DFT results

| compound | space group | functional | result |
|---|---|---|---|
| Cl6CoHf | #15 | r²SCAN+U+rVV10 | absolute local spin moment on Co including SOC 2.67 μ_B |
| AlHfSc2 | #123 | r2SCAN | absolute local spin moment on Sc including SOC 0.33 μ_B; absolute local spin moment on Hf including SOC 0.48 μ_B; total spin magnetization with SOC 1.64 μB per formula unit |